Calculations on Bi2Te3-type In2Te3 in R-3m with HSE06+SOC yield a undoped Seebeck coefficient (a, 600 K) of -8 μV/K and a undoped Seebeck coefficient (c, 300 K) of 18 μV/K.

With G0W0@r²SCAN, we obtain for lanthanum vanadate (LaVO4) in P21/c, #14 (r2SCAN-optimized structure) a computed least direct gap of 5.59 eV.

With r2SCAN meta-GGA, we obtain for Mg3ZrIr4 in Im-3m a field gradient Vzz (Ir) of 11.4 ×10²¹ V/m².

With HSE06+SOC, we obtain for AgPdRhO4 in Imma, #74 a undoped Seebeck coefficient (600 K) of -641 μV/K and a undoped Seebeck coefficient (900 K) of -429 μV/K.

Experimentally, FeP2 (Pnnm) has a band gap of 0.37 eV. Calculations on marcasite-type iron diphosphide in Pnnm, #58 with GW (G0W0@r²SCAN) yield a computed band gap of 0.75 eV.

Calculations on Mg3Ir4Si in I4/mmm, #139 with r2SCAN meta-GGA yield a field gradient Vzz (Ir) of -3.57 ×10²¹ V/m², a field gradient's asymmetry (Ir) of 0.41, a quadrupole coupling size (Ir) of 70.3 MHz and a highest NQR line (Ir) of 36.1 MHz.

Calculations on Sc4Mg3Pd in P4/mmm, #123 with r2SCAN meta-GGA yield a Neel temperature of 63 K, a fastest magnon speed of 18 km/s and a slowest magnon speed of 9.2 km/s.

Calculations on SrMnNiP2 in I-4m2 with r²SCAN+SOC yield an orbital moments (spins along c, Sr) of -0.003 μB, an orbital moments (spins along c, Mn) of -0.007 μB, an orbital moments (spins along c, P) of -0.004 μB, an orbital moments (spins along a, Sr) of -0.001 μB and an orbital moments (spins along a, Mn) of 0.009 μB.

With r2SCAN meta-GGA, we obtain for CsPt(SO4)2 in P-1 a mean on site force constant (Cs) of 31 N/m, a mean on site force constant (Pt) of 470 N/m, a mean on site force constant (S) of 1122 N/m and a mean on site force constant (O) of 359 N/m.

With r²SCAN+rVV10 with HSE06 band edges, we obtain for CuBr(110) [F-43m] deposited on Bi2O2Se(103) [I4/mmm] a conduction offset (film less substrate) of 1.89 eV.

With r²SCAN+rVV10 with HSE06 band edges, we obtain for Bi12SiO20(110) [I23] deposited on BaTe2(112) [I4/mcm] a conduction offset (film less substrate) of -0.48 eV.

With r2SCAN meta-GGA, we obtain for Y2Pt2Cu in Immm, #71 a field gradient Vzz (Pt) of 36.4 ×10²¹ V/m² and a field gradient's asymmetry (Pt) of 0.50.

With r²SCAN+U shifted to the HSE06 gap, we obtain for CaYCr2O8 in F222, #22 a refractive index at 589 nm of 0.92.

With r2SCAN meta-GGA, we obtain for Cu2HgSnSeS3 in Cm a rms displacement at 298 K (Cu, a) of 0.132 Å, a rms displacement at 298 K (Cu, b) of 0.138 Å, a rms displacement at 298 K (Cu, c) of 0.137 Å, a rms displacement at 298 K (Hg, a) of 0.146 Å, a rms displacement at 298 K (Hg, b) of 0.154 Å and a rms displacement at 298 K (Hg, c) of 0.143 Å.

Calculations on V5Ru2Rh in I4/mmm, #139 with r²SCAN+SOC yield a magnetic anisotropy constant of -0.054 MJ/m³ and a magnetic anisotropy energy of -0.0072 meV per magnetic atom.

Calculations on V2Mo2Al3 in R-3m with r2SCAN meta-GGA yield an energy above hull of 83 meV/atom.